| Crystal | Symmetry | System | Method | Remark | Result |
|---|---|---|---|---|---|
| Mg4ZnO5 | I4/m | +1% biaxial strain in the (001) plane | PBEsol | doubtful | hole effective mass (harmonic mean over directions) 2.381 mₑ |
| ordered K₀.₅Na₀.₅NbO₃ | R3m, #160 | - | PBE | doubtful | hole effective mass (harmonic mean over directions) 1.658 mₑ |
| O6 Pb1 Sr1 Ti2 | P4/mmm, #123 | -2% biaxial strain in the (001) plane | r²SCAN+rVV10 | - | hole effective mass (harmonic mean over directions) 0.773 mₑ; total energy per atom referenced to zero strain 13.04 meV per atom; average in-plane normal stress (+ tensile, − compressive) -8.770 GPa |
| orthorhombic CaH₂ | - | -1.6% biaxial strain in the (010) plane | PBE+D3(BJ) | doubtful | hole effective mass (harmonic mean over directions) 2.599 mₑ |